With ωB97M-V//ωB97X-D3(BJ), we obtain for BBr₃ + H₂O₂ → BBr₂OOH + HBr (gas-phase protonolysis) an Eckart tunnelling factor κ at 100 °C for the highest TS of 2.7, an Eckart tunnelling factor κ at 200 °C for the highest TS of 1.8, an Eckart tunnelling factor κ at 300 °C for the highest TS of 1.5 and an Eckart tunnelling factor κ at 400 °C for the highest TS of 1.3.
Calculations on the gas-phase protolysis NbCl4F + HF → NbCl3F2 + HCl with ωB97M-V//ωB97X-D3(BJ) yield an Eckart tunnelling factor κ at 100 °C for the highest TS of 1.2, an Eckart tunnelling factor κ at 200 °C for the highest TS of 1.1, an Eckart tunnelling factor κ at 300 °C for the highest TS of 1.1 and an Eckart tunnelling factor κ at 400 °C for the highest TS of 1.1.
With ωB97M-V//ωB97X-D3(BJ), we obtain for gas-phase ligand exchange between GeCl₂(CH₃)₂ and Al(CH₃)₃ to form GeCl(CH₃)₃ and Al(CH₃)₂Cl an Eckart tunnelling factor κ at 100 °C for the highest TS of 1, an Eckart tunnelling factor κ at 200 °C for the highest TS of 1, an Eckart tunnelling factor κ at 300 °C for the highest TS of 1 and an Eckart tunnelling factor κ at 400 °C for the highest TS of 1.
With ωB97M-V//ωB97X-D3(BJ), we obtain for the gas-phase protolysis SiH(N(CH3)2)3 + HCOOH → Si(N(CH3)2)3(OCHO) + H2 an Eckart tunnelling factor κ at 100 °C for the highest TS of 1.1, an Eckart tunnelling factor κ at 200 °C for the highest TS of 1.1, an Eckart tunnelling factor κ at 300 °C for the highest TS of 1 and an Eckart tunnelling factor κ at 400 °C for the highest TS of 1.
With ωB97M-V//ωB97X-D3(BJ), we obtain for B(CH₃)₂(OCH₃) + CH₃OH → B(CH₃)(OCH₃)₂ + CH₄ (gas-phase protonolysis) an Eckart tunnelling factor κ at 100 °C for the highest TS of 5, an Eckart tunnelling factor κ at 200 °C for the highest TS of 2.4, an Eckart tunnelling factor κ at 300 °C for the highest TS of 1.8 and an Eckart tunnelling factor κ at 400 °C for the highest TS of 1.5.
With ωB97M-V//ωB97X-D3(BJ), we obtain for the gas-phase ligand exchange Al(CH3)2Cl + TiCl4 → Al(CH3)Cl2 + Ti(CH3)Cl3 an Eckart tunnelling factor κ at 100 °C for the highest TS of 1, an Eckart tunnelling factor κ at 200 °C for the highest TS of 1, an Eckart tunnelling factor κ at 300 °C for the highest TS of 1 and an Eckart tunnelling factor κ at 400 °C for the highest TS of 1.
With ωB97M-V//ωB97X-D3(BJ), we obtain for the gas-phase protolysis IrF6 + CH3C(O)OH → Ir(CH3C(O)O)F5 + HF an Eckart tunnelling factor κ at 100 °C for the highest TS of 1, an Eckart tunnelling factor κ at 200 °C for the highest TS of 1, an Eckart tunnelling factor κ at 300 °C for the highest TS of 1 and an Eckart tunnelling factor κ at 400 °C for the highest TS of 1.
With ωB97M-V//ωB97X-D3(BJ), we obtain for the gas-phase abstraction Rh(EtCp)(CO)2 + Br → Rh(cyclo[C(CHCH3)CHCHCHCH])(CO)2 + HBr an Eckart tunnelling factor κ at 100 °C for the highest TS of 1, an Eckart tunnelling factor κ at 200 °C for the highest TS of 1, an Eckart tunnelling factor κ at 300 °C for the highest TS of 1 and an Eckart tunnelling factor κ at 400 °C for the highest TS of 1.
With ωB97M-V//ωB97X-D3(BJ), we obtain for the gas-phase protolysis SiHFI2 + HF → SiF2I2 + H2 an Eckart tunnelling factor κ at 100 °C for the highest TS of 2.4, an Eckart tunnelling factor κ at 200 °C for the highest TS of 1.7, an Eckart tunnelling factor κ at 300 °C for the highest TS of 1.4 and an Eckart tunnelling factor κ at 400 °C for the highest TS of 1.3.
Calculations on Al(C₂H₅)₂Cl + HCl → Al(C₂H₅)Cl₂ + C₂H₆ (gas-phase protonolysis) with ωB97M-V//ωB97X-D3(BJ) yield an Eckart tunnelling factor κ at 100 °C for the highest TS of 1.2, an Eckart tunnelling factor κ at 200 °C for the highest TS of 1.1, an Eckart tunnelling factor κ at 300 °C for the highest TS of 1.1 and an Eckart tunnelling factor κ at 400 °C for the highest TS of 1.1.
With ωB97M-V//ωB97X-D3(BJ), we obtain for gas-phase ligand exchange between SiF₄ and GeH₄ to form SiHF₃ and GeH₃F an Eckart tunnelling factor κ at 100 °C for the highest TS of 1.1, an Eckart tunnelling factor κ at 200 °C for the highest TS of 1, an Eckart tunnelling factor κ at 300 °C for the highest TS of 1 and an Eckart tunnelling factor κ at 400 °C for the highest TS of 1.
With ωB97M-V//ωB97X-D3(BJ), we obtain for Zr(OH)F₃ + H₂O → Zr(OH)₂F₂ + HF (gas-phase protonolysis) an Eckart tunnelling factor κ at 100 °C for the highest TS of 1, an Eckart tunnelling factor κ at 200 °C for the highest TS of 1, an Eckart tunnelling factor κ at 300 °C for the highest TS of 1 and an Eckart tunnelling factor κ at 400 °C for the highest TS of 1.
Calculations on Al(C₂H₅)F₂ + HF → AlF₃ + C₂H₆ (gas-phase protonolysis) with ωB97M-V//ωB97X-D3(BJ) yield an Eckart tunnelling factor κ at 100 °C for the highest TS of 1, an Eckart tunnelling factor κ at 200 °C for the highest TS of 1, an Eckart tunnelling factor κ at 300 °C for the highest TS of 1 and an Eckart tunnelling factor κ at 400 °C for the highest TS of 1.
With ωB97M-V//ωB97X-D3(BJ), we obtain for the gas-phase addition Mo((CH3)3CN)2Cl2 + BH3 → MoH(BH2NC(CH3)3)((CH3)3CN)Cl2 an Eckart tunnelling factor κ at 100 °C for the highest TS of 1, an Eckart tunnelling factor κ at 200 °C for the highest TS of 1, an Eckart tunnelling factor κ at 300 °C for the highest TS of 1 and an Eckart tunnelling factor κ at 400 °C for the highest TS of 1.
Calculations on Zn(C₂H₅)(OH) + H₂O → Zn(OH)₂ + C₂H₆ (gas-phase protonolysis) with ωB97M-V//ωB97X-D3(BJ) yield an Eckart tunnelling factor κ at 100 °C for the highest TS of 5.2, an Eckart tunnelling factor κ at 200 °C for the highest TS of 2.5, an Eckart tunnelling factor κ at 300 °C for the highest TS of 1.8 and an Eckart tunnelling factor κ at 400 °C for the highest TS of 1.5.
With ωB97M-V//ωB97X-D3(BJ), we obtain for the gas-phase protolysis Ru(Me-amd)2(CO)2 + CH3CH(CH3)OH → Ru(CH3CH(CH3)O)(Me-amd)(CO)2 + HMe-amd (HMe-amd: N,N'-dimethylacetamidine, Me-amd: N,N'-dimethylacetamidinate) an Eckart tunnelling factor κ at 100 °C for the highest TS of 1, an Eckart tunnelling factor κ at 200 °C for the highest TS of 1, an Eckart tunnelling factor κ at 300 °C for the highest TS of 1 and an Eckart tunnelling factor κ at 400 °C for the highest TS of 1.
Calculations on the gas-phase protolysis NiCp2 + HBr → NiCpBr + CpH with ωB97M-V//ωB97X-D3(BJ) yield an Eckart tunnelling factor κ at 100 °C for the highest TS of 1, an Eckart tunnelling factor κ at 200 °C for the highest TS of 1, an Eckart tunnelling factor κ at 300 °C for the highest TS of 1 and an Eckart tunnelling factor κ at 400 °C for the highest TS of 1.
With ωB97M-V//ωB97X-D3(BJ), we obtain for the gas-phase silylation BBr3 + Si2Cl6 → BBr2SiCl3 + SiBrCl3 an Eckart tunnelling factor κ at 100 °C for the highest TS of 1, an Eckart tunnelling factor κ at 200 °C for the highest TS of 1, an Eckart tunnelling factor κ at 300 °C for the highest TS of 1 and an Eckart tunnelling factor κ at 400 °C for the highest TS of 1.
With ωB97M-V//ωB97X-D3(BJ), we obtain for Pt(CH₂CHCH₂)₂ + CH₃CH₂OH → Pt(CH₂CHCH₂)(CH₃CH₂O) + CH₃CHCH₂ (gas-phase protonolysis) an Eckart tunnelling factor κ at 100 °C for the highest TS of 1, an Eckart tunnelling factor κ at 200 °C for the highest TS of 1, an Eckart tunnelling factor κ at 300 °C for the highest TS of 1 and an Eckart tunnelling factor κ at 400 °C for the highest TS of 1.
With ωB97M-V//ωB97X-D3(BJ), we obtain for the gas-phase protolysis RuCp2 + CH3CH2OH → Ru(CH3CH2O)Cp + CpH an Eckart tunnelling factor κ at 100 °C for the highest TS of 1, an Eckart tunnelling factor κ at 200 °C for the highest TS of 1, an Eckart tunnelling factor κ at 300 °C for the highest TS of 1 and an Eckart tunnelling factor κ at 400 °C for the highest TS of 1.
Calculations on gas-phase ligand exchange between SiH₃N(CH₃)₂ and TiCl₄ to form SiH₂ClN(CH₃)₂ and TiHCl₃ with ωB97M-V//ωB97X-D3(BJ) yield an Eckart tunnelling factor κ at 100 °C for the highest TS of 1, an Eckart tunnelling factor κ at 200 °C for the highest TS of 1, an Eckart tunnelling factor κ at 300 °C for the highest TS of 1 and an Eckart tunnelling factor κ at 400 °C for the highest TS of 1.
Calculations on the gas-phase protolysis SiH(N(CH3)2)(NH2)2 + NH3 → Si(N(CH3)2)(NH2)3 + H2 with ωB97M-V//ωB97X-D3(BJ) yield an Eckart tunnelling factor κ at 100 °C for the highest TS of 3.7, an Eckart tunnelling factor κ at 200 °C for the highest TS of 2.1, an Eckart tunnelling factor κ at 300 °C for the highest TS of 1.6 and an Eckart tunnelling factor κ at 400 °C for the highest TS of 1.4.
Calculations on the gas-phase silylation Ni(Me-amd)2 + Si2H6 → Ni(Me-amd)(SiH3) + SiH3N(C(CH3)(NCH3))(CH3) (Me-amd: N,N'-dimethylacetamidinate) with ωB97M-V//ωB97X-D3(BJ) yield an Eckart tunnelling factor for the highest-energy transition state of the triplet pathway at 100 °C of 1, an Eckart tunnelling factor for the highest-energy transition state of the triplet pathway at 200 °C of 1, an Eckart tunnelling factor for the highest-energy transition state of the triplet pathway at 300 °C of 1 and an Eckart tunnelling factor for the highest-energy transition state of the triplet pathway at 400 °C of 1.
With ωB97M-V//ωB97X-D3(BJ), we obtain for TaH(CH₃)₂Cl₂ + H₂ → TaH₂(CH₃)Cl₂ + CH₄ (gas-phase protonolysis) an Eckart tunnelling factor κ at 100 °C for the highest TS of 1.7, an Eckart tunnelling factor κ at 200 °C for the highest TS of 1.4, an Eckart tunnelling factor κ at 300 °C for the highest TS of 1.2 and an Eckart tunnelling factor κ at 400 °C for the highest TS of 1.2.
Calculations on the gas-phase protolysis Hf(OH)2I2 + H2O → Hf(OH)3I + HI with ωB97M-V//ωB97X-D3(BJ) yield an Eckart tunnelling factor κ at 100 °C for the highest TS of 1.1, an Eckart tunnelling factor κ at 200 °C for the highest TS of 1.1, an Eckart tunnelling factor κ at 300 °C for the highest TS of 1 and an Eckart tunnelling factor κ at 400 °C for the highest TS of 1.
Calculations on the protolysis of Hf(N(CH₃)₂)4 by H₂O₂ in the gas phase, giving Hf(N(CH₃)₂)3(OOH) and HN(CH₃)₂ with ωB97M-V//ωB97X-D3(BJ) yield an Eckart tunnelling factor κ at 100 °C for the highest TS of 1, an Eckart tunnelling factor κ at 200 °C for the highest TS of 1, an Eckart tunnelling factor κ at 300 °C for the highest TS of 1 and an Eckart tunnelling factor κ at 400 °C for the highest TS of 1.
Calculations on the gas-phase ligand exchange AlH(CH3)2 + SiF4 → AlH(CH3)F + SiF3CH3 with ωB97M-V//ωB97X-D3(BJ) yield an Eckart tunnelling factor κ at 100 °C for the highest TS of 1, an Eckart tunnelling factor κ at 200 °C for the highest TS of 1, an Eckart tunnelling factor κ at 300 °C for the highest TS of 1 and an Eckart tunnelling factor κ at 400 °C for the highest TS of 1.
Calculations on the gas-phase ligand exchange PtCl2(CO)2 + GeH4 → PtHCl(CO)2 + GeH3Cl with ωB97M-V//ωB97X-D3(BJ) yield an Eckart tunnelling factor κ at 100 °C for the highest TS of 1, an Eckart tunnelling factor κ at 200 °C for the highest TS of 1, an Eckart tunnelling factor κ at 300 °C for the highest TS of 1 and an Eckart tunnelling factor κ at 400 °C for the highest TS of 1.
Calculations on the gas-phase protolysis Pt(acac)2 + HN(CH3)2 → Pt(N(CH3)2)(acac) + Hacac (Hacac: acetylacetone (enol), acac: acetylacetonate) with ωB97M-V//ωB97X-D3(BJ) yield an Eckart tunnelling factor κ at 100 °C for the highest TS of 1, an Eckart tunnelling factor κ at 200 °C for the highest TS of 1, an Eckart tunnelling factor κ at 300 °C for the highest TS of 1 and an Eckart tunnelling factor κ at 400 °C for the highest TS of 1.
Calculations on the gas-phase protolysis Ir(acac)3 + HI → Ir(acac)2I + Hacac (Hacac: acetylacetone (enol), acac: acetylacetonate) with ωB97M-V//ωB97X-D3(BJ) yield an Eckart tunnelling factor κ at 100 °C for the highest TS of 1, an Eckart tunnelling factor κ at 200 °C for the highest TS of 1, an Eckart tunnelling factor κ at 300 °C for the highest TS of 1 and an Eckart tunnelling factor κ at 400 °C for the highest TS of 1.
Calculations on the gas-phase abstraction Cu(hfac)(vtms) + H → Cu(Si(CH2)(CH3)2(CHCH2))(hfac) + H2 (hfac: hexafluoroacetylacetonate, vtms: vinyltrimethylsilane, SiC5H12) with ωB97M-V//ωB97X-D3(BJ) yield an Eckart tunnelling factor κ at 100 °C for the highest TS of 4.4, an Eckart tunnelling factor κ at 200 °C for the highest TS of 2.4, an Eckart tunnelling factor κ at 300 °C for the highest TS of 1.8 and an Eckart tunnelling factor κ at 400 °C for the highest TS of 1.6.
Calculations on the gas-phase silylation MoO2F2 + Si2Cl6 → MoO2(SiCl3)F + SiCl3F with ωB97M-V//ωB97X-D3(BJ) yield an Eckart tunnelling factor κ at 100 °C for the highest TS of 1, an Eckart tunnelling factor κ at 200 °C for the highest TS of 1, an Eckart tunnelling factor κ at 300 °C for the highest TS of 1 and an Eckart tunnelling factor κ at 400 °C for the highest TS of 1.